{"formula": "free pair of neutral bromine and antimony atoms", "case": "head-on impact, CM-frame energies, lowest electronic state obtained", "xc": "scalar-relativistic MP2", "remark": "not checked against measurements", "r_min at 1000 eV [angstrom]": 0.678, "r_min at 3000 eV [angstrom]": 0.4767}
{"formula": "free pair of neutral arsenic and ruthenium atoms", "case": "head-on impact, CM-frame energies, lowest electronic state obtained", "xc": "scalar-relativistic MP2", "remark": "not checked against measurements; far from CCSD(T), as second order isn't enough", "r_min at 10 eV [angstrom]": 1.510}
{"formula": "free pair of neutral platinum and gold atoms", "case": "head-on impact, CM-frame energies, lowest electronic state obtained", "xc": "scalar-relativistic LDA", "remark": "not checked against measurements; lacks spin-orbit coupling, which matters here", "r_min at 1 eV [angstrom]": 1.912, "r_min at 3 eV [angstrom]": 1.849, "r_min at 10 eV [angstrom]": 1.708, "r_min at 30 eV [angstrom]": 1.518, "r_min at 100 eV [angstrom]": 1.267}
{"formula": "free pair of neutral arsenic and mercury atoms", "case": "head-on impact, CM-frame energies, lowest electronic state obtained", "xc": "scalar-relativistic r2SCAN", "remark": "not checked against measurements", "r_min at 1000 eV [angstrom]": 0.690, "r_min at 3000 eV [angstrom]": 0.508}
{"formula": "an isolated pair of neutral P and Rb atoms", "case": "lowest electronic state found, head-on collision, by centre-of-mass energy", "xc": "scalar-relativistic LDA", "remark": "not checked against measurements", "r_min at 1000 eV [angstrom]": 0.519, "r_min at 3000 eV [angstrom]": 0.3422}
{"formula": "free pair of neutral molybdenum and hafnium atoms", "case": "head-on impact, CM-frame energies, lowest electronic state obtained", "xc": "scalar-relativistic r2SCAN", "remark": "not checked against measurements", "r_min at 300 eV [angstrom]": 0.930, "r_min at 1000 eV [angstrom]": 0.702, "r_min at 3000 eV [angstrom]": 0.519}
{"formula": "free pair of neutral tellurium and gold atoms", "case": "head-on impact, CM-frame energies, lowest electronic state obtained", "xc": "scalar-relativistic PBE0", "remark": "not checked against measurements", "r_min at 1 eV [angstrom]": 1.988, "r_min at 3 eV [angstrom]": 1.905, "r_min at 10 eV [angstrom]": 1.742, "r_min at 30 eV [angstrom]": 1.535, "r_min at 100 eV [angstrom]": 1.274, "r_min at 300 eV [angstrom]": 1.028}
{"formula": "an isolated pair of neutral K and As atoms", "case": "lowest electronic state found, head-on collision, by centre-of-mass energy", "xc": "scalar-relativistic PBE0", "remark": "not checked against measurements", "r_min at 1 eV [angstrom]": 2.190, "r_min at 3 eV [angstrom]": 1.945, "r_min at 10 eV [angstrom]": 1.603, "r_min at 30 eV [angstrom]": 1.320, "r_min at 100 eV [angstrom]": 1.028, "r_min at 300 eV [angstrom]": 0.761}
{"formula": "free pair of neutral silver and tantalum atoms", "case": "head-on impact, CM-frame energies, lowest electronic state obtained", "xc": "scalar-relativistic Hartree-Fock", "remark": "not checked against measurements; lacks spin-orbit coupling, which matters here", "r_min at 1 eV [angstrom]": 2.285, "r_min at 3 eV [angstrom]": 2.077, "r_min at 10 eV [angstrom]": 1.771, "r_min at 30 eV [angstrom]": 1.484, "r_min at 100 eV [angstrom]": 1.197}
{"formula": "free pair of neutral tin and osmium atoms", "case": "head-on impact, CM-frame energies, lowest electronic state obtained", "xc": "scalar-relativistic Hartree-Fock", "remark": "not checked against measurements; lacks spin-orbit coupling, which matters here", "r_min at 1 eV [angstrom]": 2.151, "r_min at 3 eV [angstrom]": 2.026, "r_min at 10 eV [angstrom]": 1.813, "r_min at 30 eV [angstrom]": 1.561, "r_min at 100 eV [angstrom]": 1.261}
{"formula": "an isolated pair of neutral Co and Tc atoms", "case": "lowest electronic state found, head-on collision, by centre-of-mass energy", "xc": "scalar-relativistic ωB97M-V", "remark": "not checked against measurements", "r_min at 1000 eV [angstrom]": 0.600, "r_min at 3000 eV [angstrom]": 0.4226}
{"formula": "free pair of neutral carbon and yttrium atoms", "case": "head-on impact, CM-frame energies, lowest electronic state obtained", "xc": "scalar-relativistic CCSD(T)", "remark": "not checked against measurements", "r_min at 1000 eV [angstrom]": 0.3954, "r_min at 3000 eV [angstrom]": 0.2487}